First-principles data

When gaseous CuCp(NCMe) (name: (acetonitrile)(cyclopentadienyl)copper) is calculated with ωB97X-D3(BJ), the copper–carbon distance (centre to ligand) is 2.226 angstrom, the Cu–N separation is 1.863 angstrom and the ∠(Cp_cent–Cu–N) is 180 deg.